Computed values

rhombohedral In₅Bi₃ [#160] / PBE (remark: doubtful) / lattice constant a 8.840 Å
orthorhombic PtNi₃Ge₄ [#26] / LDA / lattice constant a 6.904 Å / lattice constant b 5.802 Å / lattice constant c 5.421 Å / density 10.12 g/cm³ / mean distance to the nearest neighbour 2.340 Å / shortest distance from Ge to its first shell of neighbours 2.314 Å
orthorhombic RbMnVF₆ [#74] / PBE+U / lattice constant a 7.512 Å / lattice constant b 7.690 Å / lattice constant c 10.73 Å
monoclinic Ni₂PI [#8], (001)-plane biaxial strain: +1.2% / PBE / lattice constant a 6.600 Å / lattice constant b 3.759 Å / lattice constant c 6.047 Å / density 6.175 g/cm³ / mean distance to the nearest neighbour 2.331 Å / shortest distance from I to its first shell of neighbours 2.527 Å